TiNbMoAl5 (P4/mmm), neutral Al-on-Mo antisite, 32-atom cell, from the pure elements
functional: rev-vdW-DF2
remark: doubtful: it includes the strain energy of another functional's geometry
formation energy: -0.88 eV

Ag2Ba2Se3 (P-1), V_Ag[0] defect (site 2 of 2), pure-element reservoirs, 28-atom supercell
functional: PBEsol
formation energy: 0.80 eV

Fe6Ge6Zr (P6/mmm), Fe_Ge[0] defect (site 2 of 3), pure-element reservoirs, 39-atom supercell
functional: r2SCAN
remark: not the ground state; doubtful: it includes the strain energy of another functional's geometry
formation energy: 0.37 eV

K3Au3As2 (R-3m), neutral K vacancy (18-fold site), 32-atom cell, from the pure elements
functional: PBEsol
formation energy: 1.86 eV

As4CuZr2 (P-4m2), Zr_Cu[0] defect, pure-element reservoirs, 28-atom supercell
functional: PET-OMat-S (machine-learned potential)
formation energy: 0.59 eV

MoN2Zr (P-6m2), V_N[0] defect (next to 2 Mo and 3 Zr), pure-element reservoirs, 32-atom supercell
functional: SevenNet-l3i5 (machine-learned potential)
formation energy: 2.10 eV

ordered Ge0.8Si0.2 (Cm), V_Ge[0] defect (site 5 of 8), supercell size: 50 atoms, chemical potential limit: Ge-rich
functional: PBEsol
formation energy: 2.65 eV

Ca3Ga4Ru4 (I-43m), V_Ca[0] defect, pure-element reservoirs, 33-atom supercell
functional: PBEsol
formation energy: 3.33 eV